We ran r2SCAN+U on monoclinic Ni3As2O8 and found that its shear modulus is 69 GPa and its Young's modulus is 178 GPa.
When Sr3SbBO3 (space group P63/mmc) is calculated with DFT-r2SCAN, the ρ_calc is 4.35 g/cc, the energy above the convex hull of competing phases is -56 meV atom⁻¹ and the cohesive energy per atom is 5.42 eV/atom.
When chalcopyrite CdSiAs2 (space group I-42d) is calculated with a fit to the RPA's screening (on r2SCAN's bands), the reciprocal screening length is 1.20 Å⁻¹.
When the In2PbO5 (100) surface (space group Cmcm) is calculated with r2SCAN+rVV10, the surface energy γ is 0.9 J m-2.